| formula | system | functional | smallest distance between an aluminum atom and any copper atom [Å] | Bader charge of the Al solute [e] | segregation-induced normal expansion of the grain boundary, relative to the undecorated boundary [Å] |
|---|---|---|---|---|---|
| Al at the Σ17 (410)[001] symmetric tilt grain boundary in fcc Cu | solute in place of Cu, solute density per area 1.26 nm⁻² | DFT-r2SCAN | 2.60 | 1.32 | 0.03 |